crystal & space group & system & theory & result \\
\hline
LiBa4W2N7 & P2/c & - & r2SCAN & electron occupation of the 5p subshell per barium atom 6.0; centroid of the occupied Ba 5p PDOS (E_VBM = 0) -11.99 eV; electron occupation of the 5d subshell per tungsten atom 3.8; centroid of the occupied W 5d PDOS (E_VBM = 0) -3.25 eV; electron occupation of the 2p subshell per nitrogen atom 4.4; centroid of the occupied N 2p PDOS (E_VBM = 0) -1.85 eV \\
YbCuSb & P63/mmc, #194 & - & r2SCAN & magnitude of the Sb quadrupole coupling constant 96.1 MHz; highest ν_NQR(Sb) 28.8 MHz \\
CrCmOTe2 & C2/m, #12 & - & r2SCAN & E_form (SOC) -1.658 eV per atom; density of states at the Fermi level with spin-orbit coupling 0.16 per eV per atom \\
IrIn3F & Cmmm, #65 & - & r2SCAN+rVV10 & imaginary dielectric function ε2 (interband only) at 3 eV 5.9; imaginary dielectric function ε2 (interband only) at 5 eV 6.4 \\
CaIr2GeSi & I4mm, #107 & - & r2SCAN & average Bader charge of Ca 1.43 e; average Bader charge of Ir -1.25 e; average Bader charge of Ge 0.03 e; average Bader charge of Si 1.05 e \\
HfZrPd2 & P4/mmm, #123 & - & r2SCAN & average Bader charge of Hf 1.56 e; average Bader charge of Zr 1.56 e; average Bader charge of Pd -1.56 e \\
Sc6As2TeSe3 & C2/m, #12 & - & r2SCAN & 400–700 nm absorption cross section per volume of a sphere in water in the small-particle limit 13 μm²/μm³; 700–1350 nm absorption cross section per volume of a sphere in water in the small-particle limit 19 μm²/μm³ \\
SrCu3Ga2 & P6/mmm, #191 & - & r2SCAN & average Bader charge of Sr 1.33 e; average Bader charge of Cu -0.38 e; average Bader charge of Ga -0.09 e \\
Ag3Sc3NpS8 & R-3m, #166 & - & r2SCAN & enthalpy of formation -1.49 eV per atom \\
Zn3MnCr8Se16 & R3m & - & r2SCAN & enthalpy of formation -0.88 eV per atom \\
SrMgNiZn2 & Imm2 & - & r2SCAN & unscreened Drude ħω_p 5.15 eV; minimum unscreened plasma energy over polarizations 4.67 eV; energy of the lowest plasmon mode 11.14 eV; quasi-static Q_LSPR (−ε1/ε2) at 633 nm 0.77; solar absorptance αs (opaque) 27 %; luminous transmittance T_lum for a 10 nm thin film 30 % \\
IrB & P-6m2, #187 & - & r2SCAN & plasma frequency ωp 5.23 eV; square root of the mean-square Fermi velocity 5.25 ×10⁵ m/s; ρλ 11.0 ×10⁻¹⁶ Ω m²; lowest Drude plasma frequency 4.07 eV; maximum plasma energy ħω_p 5.72 eV; resistivity × MFP along the best axis 8.94 ×10⁻¹⁶ Ω m² \\
BiPtF7 & P21/c & - & HSE06 & calculated energy band gap 4.15 eV \\
Pd3Se2 & Cmcm, #63 & - & r2SCAN & imaginary dielectric function ε2 (interband only) at 3 eV 8.7; imaginary dielectric function ε2 (interband only) at 5 eV 5.4 \\
SrMg2Ir & Cmcm & - & r2SCAN & spectral extent of optical hyperbolicity 0.00 eV; mean imaginary dielectric constant ε₂ due to interband transitions at wavelengths of 800 to 2500 nm 27 \\
CeThN3H & P3m1, #156 & - & r2SCAN & effective hole mass parallel to the ab plane 1.1 m_0; hole effective mass along the c axis 8.6 m_0 \\
C16H19BrO3S & P-1, #2 & - & r2SCAN+rVV10 & main component Vzz of the EFG tensor at S -2.71 ×10²¹ V/m²; asymmetry parameter of the electric field gradient at S 0.52; magnitude of the S quadrupole coupling constant 4.55 MHz; highest ν_NQR(S) 2.38 MHz; main component Vzz of the EFG tensor at Br 73.4 ×10²¹ V/m²; asymmetry parameter of the electric field gradient at Br 0.05 \\
Rb2SrCu3F12 & C2/m & - & r2SCAN & electron occupation of the 4p subshell per rubidium atom 6.0; EF-referenced center of mass of the occupied Rb 4p partial DOS -8.84 eV; electron occupation of the 3d subshell per copper atom 8.8; EF-referenced center of mass of the occupied Cu 3d partial DOS -3.86 eV; electron occupation of the 2p subshell per fluorine atom 5.7; EF-referenced center of mass of the occupied F 2p partial DOS -3.64 eV \\
Sc5NiIr4 & P4/mmm, #123 & - & r2SCAN & average Bader charge of Sc 1.61 e; average Bader charge of Ni -1.31 e; average Bader charge of Ir -1.68 e \\
Ca2Ni3RuGe4 & P-4m2, #115 & - & r2SCAN & enthalpy of formation -0.55 eV per atom \\
Sc2CoAu & P4/mmm & - & r2SCAN & mean imaginary dielectric constant ε₂ due to interband transitions at wavelengths of 800 to 2500 nm 17 \\
Ag2In8Sn & P-1 & - & r2SCAN & worst-axis ρ0λ 16.8 ×10⁻¹⁶ Ω m² \\
Ba2CaAu3Sn4 & P-4m2 & 119Sn Mössbauer spectrum & r2SCAN & ⟨δ⟩ relative to CaSnO3 or SnO2 2.15 mm/s \\
Sr2AgAl7 & P4mm & - & r2SCAN & average Bader charge of Sr 1.33 e; average Bader charge of Ag -1.80 e; average Bader charge of Al -0.12 e \\